PBE+D3 predicts that a sheet of InSbSe2Te (remark: doubtful) has an E_vac − E_CBM of 4.43 eV. HSE06 predicts that Li at a substitutional site in a sheet of C (carbon) (doped with 1.39% lithium) (remark: doubtful: the k-mesh, or the interpolation on it, may be too coarse) has an E_vac − E_CBM of 3.50 eV. PBEsol+D3 gives hexagonal CsLuS2 (11-20) (space group P6_3/mmc, hexagonal) (slab thickness = 9.9 Å) an E_vac − E_CBM of 1.68 eV. PBE gives a sheet of AlCl3 an E_vac − E_CBM of 2.49 eV. r²SCAN+D3(BJ) gives a two-dimensional crystal of hexagonal InTe (indium(II) telluride) (space group P6_3/mmc, hexagonal) (2 ML) an E_vac − E_CBM of 3.96 eV. PBEsol gives orthorhombic zinc germanium dinitride (100) (slab thickness = 8.2 Å) an E_vac − E_CBM of 4.40 eV. HSE06@PBE gives monoclinic CaCdF4 (100) (space group C2/m, monoclinic) (slab thickness = 12.5 Å) an E_vac − E_CBM of 3.21 eV. HSE03 predicts that the (100) surface of HfTiO4 (space group I-4m2) (5.9 Å film) has an E_vac − E_CBM of 3.76 eV. r²SCAN+rVV10+SOC predicts that fluorite-type strontium dichloride (111) (slab thickness = 8.0 Å) has an E_vac − E_CBM of 1.67 eV. PBE predicts that the (0001) surface of rhombohedral Ni2O3 (nickelic oxide) (space group R-3c, rhombohedral) (slab thickness = 8.8 Å) has an E_vac − E_CBM of 5.15 eV. PBE+D3 predicts that the (110) surface of GeSiO4 (space group I41md) (8.6 Å film) has an E_vac − E_CBM of 5.52 eV. PBE gives a (11-20)-oriented film of Cd2PCl (thickness t ≈ 9 Å (ordered-cell indices), As substitution at the outermost P sites) an E_vac − E_CBM of 4.38 eV. In experiments on HgTe (F-43m), the electron affinity is 5.5 eV. PBEsol gives the (110) surface of cubic HgTe (mercury(II) telluride) (space group F-43m, cubic) (slab thickness = 6.9 Å) an E_vac − E_CBM of 4.14 eV. HSE06 predicts that a (110) film of SiO2 (about 11 Å thick) has an E_vac − E_CBM of 3.92 eV. As measured, CdTe (F-43m) has an electron affinity of 4.28 eV (p-type). PBE+D3(BJ) predicts that wurtzite cadmium(II) telluride (10-10) (slab thickness = 15.9 Å) has an E_vac − E_CBM of 4.05 eV. LDA gives a two-dimensional crystal of trigonal ordered GaSe0.5S0.5 (space group P3m1, trigonal) (1 monolayer) (remark: doubtful) an E_vac − E_CBM of 4.46 eV. PBE+D3(BJ) predicts that a two-dimensional crystal of rhombohedral InGaSSe (space group R3m, rhombohedral) (1 monolayer) (remark: doubtful) has an E_vac − E_CBM of 4.00 eV. Measurements on Ta2O5 (phase not stated) find an electron affinity of 3.3 eV. r2SCAN gives the (010) surface of orthorhombic Ta2O5 (ditantalum pentoxide) (space group Pmmn, orthorhombic) (slab thickness = 13.0 Å) an E_vac − E_CBM of 4.42 eV. LDA predicts that a two-dimensional crystal of monoclinic ordered GaTe0.5Se0.5 (space group Cm, monoclinic) (3 ML) (remark: doubtful) has an E_vac − E_CBM of 4.08 eV. LDA predicts that a (110) film of GaSb (about 9 Å thick) has an E_vac − E_CBM of 4.32 eV. PBE predicts that a (001) film of MgS (about 10 Å thick, with Zn for the outermost Mg) has an E_vac − E_CBM of 5.27 eV. r2SCAN predicts that a (110)-oriented film of HfSnS4 (approximately 8 Å thick, {100} in cubic notation) has an E_vac − E_CBM of 5.21 eV. LDA gives orthorhombic In3PAs2 (010) (space group Imm2, orthorhombic) (slab thickness = 6.3 Å) an E_vac − E_CBM of 4.83 eV. HSEsol predicts that a P substitutional on Se (next to 3 Sb) in a sheet of BiSbSe3 (on 1 of 21 sublattice sites) (remark: doubtful) has an E_vac − E_CBM of 5.83 eV. Experimentally, HfO2 (phase not stated) has an electron affinity of 2.7 eV. HSE06@PBE predicts that rutile hafnium(IV) oxide (001) (space group P4_2/mnm, tetragonal) (slab thickness = 4.8 Å) has an E_vac − E_CBM of 1.91 eV. r2SCAN gives monoclinic ordered Ge0.25Si0.75 (001) (space group P2/m, monoclinic) (H-passivated thin film, t = 6.7 Å) an E_vac − E_CBM of 3.49 eV. HSE06@PBE gives the (110) surface of rutile GeO2 (space group P42/mnm) (6.3 Å film) an E_vac − E_CBM of 5.87 eV. PBEsol gives antifluorite dimagnesium silicide (111) (slab thickness = 14.6 Å) an E_vac − E_CBM of 2.95 eV. Measurements on InN (P63mc) find an electron affinity of 5.8 eV (approximate value). PBE gives the (110) surface of cubic InN (indium mononitride) (space group F-43m, cubic) (slab thickness = 3.6 Å) an E_vac − E_CBM of 4.30 eV. PBE+D3 gives the (100) surface of monoclinic CdSnO3 (cadmium metastannate) (space group C2/m, monoclinic) (slab thickness = 17.4 Å) an E_vac − E_CBM of 6.08 eV. r2SCAN predicts that the (100) surface of tetragonal LaCuOS (lanthanum copper oxysulfide) (space group P4/nmm, tetragonal) (slab thickness = 5.9 Å) has an E_vac − E_CBM of 2.51 eV. PBE predicts that the (100) surface of tetragonal Li2CaGeO4 (lithium calcium germanate) (space group I-42m, tetragonal) (slab thickness = 7.7 Å) has an E_vac − E_CBM of 3.56 eV.